Computed values

DFT (r2SCAN) predicts that monoclinic SrPt4P6 (010) [C2/c, monoclinic] has an ionisation energy of 4.43 eV. DFT (r2SCAN) predicts that tetragonal ordered ZnSe0.5S0.5 (102) [I-42d, tetragonal] has an ionisation energy of 6.12 eV. DFT (r2SCAN) predicts that the (130) surface of BaHf4N6 [Cmcm] has an ionisation energy of 3.28 eV. r²SCAN+rVV10 gives rhombohedral Na2Pb3S4 (0001) [R-3m, rhombohedral] an ionisation energy of 2.81 eV.